Experiment gives TiB (Pnma) a linear thermal expansion coefficient of 8.6 10⁻⁶/K. Calculations on Bf-TiB with r2SCAN, quasi-harmonic to first order yield an α$_V$/3 at room temperature (r2SCAN) of 5.9 ×10⁻⁶ K⁻¹, an average linear thermal expansion coefficient from 300 to 1000 K calculated with r2SCAN of 7.6 ×10⁻⁶ K⁻¹, a r2SCAN-calculated mean Grüneisen constant at room temperature of 1.33 and an α$_V$ B$_T$ (300 K, r²SCAN) of 3.71 MPa/K.

Calculations on rhombohedral Sn$_4$Sb$_3$ (R$\bar{3}$m, rhombohedral) with rev-vdW-DF2 yield an atomic volume of 30 Å³ per atom.

With r2SCAN, we obtain for tetragonal ordered Hf$_{0.75}$Zr$_{0.25}$O$_2$ (I$\bar{4}$2m, tetragonal) a r2SCAN phonon thermal conductivity in the a direction at room temperature from Boltzmann transport theory of 3.26 W m-1 K-1, a κ$_L$ along b at room temperature (r2SCAN, phonon BTE) of 3.26 W m-1 K-1, a c-axis lattice thermal conductivity at room temperature from the Boltzmann transport equation with r2SCAN of 2.92 W m-1 K-1, a cutoff MFP giving half of the total lattice thermal conductivity at room temperature by the BTE with the r2SCAN meta-GGA of 1.3 nm, an isotopically pure average lattice thermal conductivity at room temperature (r2SCAN, BTE) of 3.15 W m-1 K-1 and a τ$_{4ph}$⁻¹/τ$_{tot}$⁻¹ for heat-carrying modes (r2SCAN-BTE, T = 300 K) of 16.1 %.

With Boltzmann equation in r2SCAN+rVV10, with Hg's mass set to 112.4, we obtain for MgHg2Te3 (Cc) (temperature: 300, mass of: Hg, mass: 112.4) an average lattice thermal conductivity at room temperature (BTE, r2SCAN) with the atomic mass of one element changed of 0.63 W m-1 K-1, a largest eigenvalue of κ$_{lat}$ (r2SCAN, phonon BTE, T = 300 K, one element's mass altered) of 0.67 W m-1 K-1, a smallest principal component of the lattice thermal conductivity tensor at room temperature from the Boltzmann transport equation with r²SCAN and a modified mass for one element of 0.61 W m-1 K-1, a κ$_L$,max/κ$_L$,min at room temperature (r²SCAN, BTE, mass of one element modified) of 1.10, an isotopically pure average lattice thermal conductivity at room temperature (r2SCAN, BTE, one element's mass changed) of 0.63 W m-1 K-1 and a mean fractional linewidth ⟨Γ/ω⟩ at room temperature from the phonon BTE (r2SCAN, one element assigned a different mass) of 6.58 %.

Calculations on monoclinic In$_3$Se$_2$S$_2$ (C2/m, monoclinic) with r2SCAN+rVV10 yield a shear modulus G of 31 GPa and a modulus of elasticity in tension of 78 GPa.

Calculations on the (001) surface of CuV2Te4 (Pm) with r2SCAN yield a surface energy γ of 0.3 J/m^2.

With r2SCAN+U, we obtain for monoclinic Ni$_2$V$_4$O$_9$ (Cc, monoclinic) a maximum local magnetic moment of 1.64 Bohr magnetons and a lowest energy among non-FM spin configurations, referenced to FM of -34 meV per magnetic atom.

With r2SCAN, we obtain for BaSn2O3 (C2/c) a calculated E$_{gap}$ of 1.4 eV.